Nb2Mn in I4/mmm
functional: DFT (r2SCAN)
lattice constant a: 3.109 Å
lattice constant c: 9.676 Å
density: 8.552 g/cm³
mean distance to the nearest neighbour: 2.664 Å

rhombohedral Ca2TaHfO6 in R3, rhombohedral
functional: DFT-PBEsol
formation energy: -3.1 eV per atom